Calculated properties

Calculations on an O atom (bonded to 1 In and 2 Ga; 3.97 Å from the defect) (the higher in coupling of 2 such) at interstitial H (charge +1; as a hydroxyl; nearest metals Zn at 2.3 Å, Zn at 2.4 Å, In at 2.5 Å, Ga at 2.7 Å and Ga at 3.4 Å) in low-density amorphous structure of InGaZnO<sub>4</sub> at 5.53 grams per cubic centimetre with LAK on r2SCAN geometries (remark: such values missed their lab check; a learned potential made the glass) yield a nuclear quadrupole coupling constant C_Q of ¹⁷O of 5.60 MHz.